First-principles data

Crystal	Space group	System	Method	Remark	Result	experiment
orthorhombic Ag5Cu(010) surface	Amm2	8.4 Å film	PET-OMAD-S (machine-learned potential)	-	γ_surf 1.21 J m-2	-
tetragonal MgSc2Fe(110) surface	P4/mmm	4.4 Å film	LDA	-	average DOS within approximately ±0.2 eV of the Fermi level 1.497 states/eV per atom; spin polarisation of the electronic states near the Fermi level -28.68 %; largest atomic spin magnetic moment 1.982 μB	-
tetragonal Zr3NbAl12	P4mm	Al-site Ge (site 2 of 8), 1 in 24	PBEsol	-	average DOS within approximately ±0.4 eV of the Fermi level 0.329 states/eV per atom	-
LaIrGe2Si	I4mm	neutral Ge-on-Si antisite, 25-atom cell, from the pure elements	PBEsol	-	defect formation enthalpy ΔHf 0.17 eV	-
orthorhombic PbO2	Pnma	Pb-site Pt, 1 in 8	LDA	doubtful: it includes the strain energy of another functional's geometry	substitution energy 0.67 eV	-
cubic ScFeIrRh	F-43m	-	PBEsol	-	incompressibility 198 GPa	-
tetragonal Mn2Fe3Pd3Ni2	P4mm	-	r2SCAN	not the ground state	average DOS within approximately ±0.2 eV of the Fermi level 0.658 states/eV per atom; spin polarisation of the electronic states near the Fermi level -61.05 %; largest atomic spin magnetic moment 4.146 μB	-
Ag3Al5	P2/m	neutral Al interstitial, 32-atom cell, Ag-rich	r²SCAN+SOC	doubtful: it includes the strain energy of another functional's geometry	defect formation enthalpy ΔHf 2.62 eV	-
orthorhombic Y3Ir(100) surface	Pnma	3.6 Å film	PBEsol	-	E_vac − EF 3.00 eV	-
tetragonal SrNi4In2	I4/mcm	In-site Al, 1 in 8	PET-OMat-S (machine-learned potential)	-	substitution energy -0.71 eV	-
magnetite (Fe3O4)	-	Fe-site Pb (4-fold site), 16.7% Pb	r2SCAN	-	lattice parameter along the a axis 8.690 Å; average distance from the dopant site to its 4 nearest neighbors 2.169 Å; relative change in volume per atom 8.727 %	-
rhombohedral ordered Sc0.375In0.25Al0.375N	R3m	In-site Cd (site 2 of 2), 16.7% Cd	vdW-DF	-	computed max. energy gap near EF 1.000 eV; computed E_gap (HOMO-LUMO) 0.000 eV	-
rhombohedral Ga3B2NP4(11-20) surface	R3m	5.2 Å film	r2SCAN	-	γ_surf 0.97 J m-2	-
monoclinic Hf7TaC6N2	Cm	neutral Hf vacancy (site 7 of 7), 48-atom cell	r2SCAN	-	average displacement of first-nearest-neighbor atoms away from the defect site 0.102 Å; maximum atomic displacement in the host lattice 0.111 Å	-
orthorhombic Fr2BeSe2	Ibam	Be-site Cu, 1 in 6	r2SCAN	-	substitution energy 1.59 eV	-
NaTaN2	I-42d	-	r²SCAN+D3(BJ)-ATM	-	orientationally averaged effective hole mass (harmonic average) 1.511 mₑ	-
tetragonal RhCo(110) surface	I41/amd	5.1 Å film	HSE06	-	magnetization M 1.65 μ_B/atom	-
orthorhombic In4Ga3Sb7	Imm2	In-site Ti (site 1 of 4), 1 in 8	r2SCAN	-	net spin magnetization integrated over the cell 1 μB; largest atomic spin magnetic moment 0.944 μB	-
monoclinic Zn2VO4(100) surface	C2/m	15.2 Å film	HSE06	-	largest atomic spin magnetic moment 0.888 μB	-
Na2MnSnSe4	P-4	neutral Cu interstitial, 32-atom cell	LDA	doubtful	net spin magnetization integrated over the cell 0.327 μB; largest atomic spin magnetic moment 4.591 μB	-
monoclinic Pb6CdSnS8	P2/m	neutral Sn self-interstitial, 32-atom cell, from the pure elements	r2SCAN	-	defect formation enthalpy ΔHf 2.78 eV	-
cubic HfFe2Ge	Fm-3m	neutral Fe vacancy, 32-atom cell	r2SCAN	doubtful	computed E_gap (HOMO-LUMO) 0.000 eV	-
β1-K2UF6	-	-	PBEsol	-	lattice parameter along the a axis 6.545 Å; lattice parameter c 3.683 Å; D_calc 5.228 g/cm^3; mean nearest-neighbour (NN) spacing 2.367 Å; shortest interatomic distance d_min 2.251 Å	a = 6.553, c = 3.749 Å (β1, single crystal, X-ray diffraction), density 5.123 g/cm³ (β1, single crystal, calculated from X-ray cell, X-ray diffraction)
D019 MoCo3	P63/mmc	As substituting for Mo, 1 in 6	r2SCAN	-	substitution energy 0.53 eV	-
hcp Au	P63/mmc	Zn substituting for Au, 1 in 36	PBEsol	-	average DOS within approximately ±0.4 eV of the Fermi level 0.316 states/eV per atom	-
orthorhombic AgCu2AuSn2(010) surface	Cmcm	18.9 Å film	r²SCAN+SOC	-	E_vac − EF 4.56 eV	-
cubic Mg2C(111) surface	Fm-3m	15.7 Å film	WC	doubtful: it includes the strain energy of another functional's geometry	γ_surf 0.94 J m-2	-
Sn6Te4Se	C2	-	PET-OMAD-S (machine-learned potential)	-	Debye temperature derived from elastic moduli 152.7 K	-
rhombohedral ordered In0.25Ga0.375Al0.375N	R3m	-	r²SCANh	-	computed max. energy gap near EF 2.821 eV; computed E_gap (HOMO-LUMO) 2.821 eV	-
triclinic CrAu8Ag2(001) surface	P-1	22.7 Å film	optPBE-vdW	not the ground state	magnetization M 0.36 μ_B/atom	-
rhombohedral Sr2FeAuO6	R-3	Sr-site Ca, 1 in 6	r²SCAN+rVV10	not the ground state	substitution energy 0.16 eV	-
Ga8Se3S5	Cm	-	HSE06+D3(BJ)	-	computed band gap 2.14 eV	-